Simulation summary

Al2 Cu2 S3 Te1 [C2, No. 5]
functional: r2SCAN
remark: no self-trapped carrier was found
hole self-trapping energy: 0.00 eV

O9 Sr4 Ta2 [P$\bar{3}$c1, No. 165]
functional: HSE06
calculated least direct gap: 5.79 eV
density: 6.21 g/cm³
energy above competing phases: 34 meV/atom

Ge2 P1 S1 Zr2 [P4/nmm, No. 129], (001) face
functional: the study of adsorption in HSE06 (starting from r2SCAN's structures)
adsorption energy of H by HSE06: 0.86 eV
adsorption energy of CO by HSE06: -0.41 eV
adsorption energy of H less that of CO by HSE06: 1.27 eV

pre-perovskite lead titanate [I4/m, No. 87], Al atom occupying a Ti lattice site (AlTi)
functional: the study of a defect (r2SCAN, against HSE06's band edges, with one trapped carrier's self-interaction removed)
defect's formation energy in mid-gap, under the growth that favours it: 0.26 eV
peak energy of the acceptor's emission: 1.60 eV
defect's classical barrier to capture: 0.60 eV